Calculated properties

According to DFT (PBEsol), the yttrium scandium gallium nitride YScGaN₃ in P3m1, trigonal ((0001) plane strained biaxially by -0.75%) has a hole effective mass (harmonic mean over directions) of 0.600 m0, a G_VRH of 88.44 GPa, an aggregate Young's modulus Y (VRH) of 232.0 GPa, a C11 of 365.5 GPa and a C12 of 148.8 GPa.